Calculated properties

At the r2SCAN ΔSCF on r2SCAN+rVV10 geometries level, a C atom (bonded to 3 H and N; one of 4 alike) of intact adsorbed SiMe2(NMe2)2 on clean Pd(111) surface (adsorbate coverage of 0.95 per nm²) (remark: its lab check passed, but had no case like this) shows a core-level C 1s binding energy (from the Fermi level, calibrated to one measured line) of 285.47 eV.
According to r²SCAN, interstitial O near the interface of amorphous Al2O3 on amorphous In3GaZn2O8 (2.4 Å into the amorphous In3GaZn2O8 from interface 1, bonded to 2 Ga + 1 O at charge +2, bonded to 2 Ga + 1 Zn at charge -2, Fermi level at the VBM of amorphous In3GaZn2O8, against O2 molecules) (remark: one site in one model; its depth differs with its charge; not checked against measurements) has a formation energy (charge -1) of 2.15 eV.
At the DD-RSH-CAM level, a niobium-for-boron substitution in Al₇BN₈ [#8] (alloy with ordered site occupancies) shows a zero phonon line (electron capture at charge +2) of 3.02 eV, a relaxation energy (electron capture at charge +2) of 0.89 eV, a mean phonon energy (electron capture at charge +2) of 96 meV, a lower bound on the Huang Rhys factor (electron capture at charge +2) of 9.3, a classical barrier to nonradiative capture (electron capture at charge +2) of 1.27 eV and an emission peak if radiative (electron capture at charge +2) of 2.13 eV.
At the r2SCAN on r2SCAN+rVV10 geometries level, an O atom (bonded to H and C) of intact adsorbed acetic acid on clean hexagonal 4H-SiC(11-20) (adsorbate coverage of 0.93 per nm²) (remark: at best metastable, as a reacted form is lower) shows a Bader charge of O (ground state) of -1.15 e, a Bader charge of O (with the core hole, counting its charge) of -0.73 e and an adsorbate's gain of Bader electrons with the core hole (which overstates the charge transfer) of 0.31.